First-principles data

At the PBEsol+D3(BJ) level, Al$_{6}$BGaN$_{8}$ [Pm, no. 6] (remark: doubtful: it includes the strain energy of another functional's geometry) shows an energy of mixing from GaAl3N4 and BAl3N4 in the Pm structure of 22.03 meV/atom.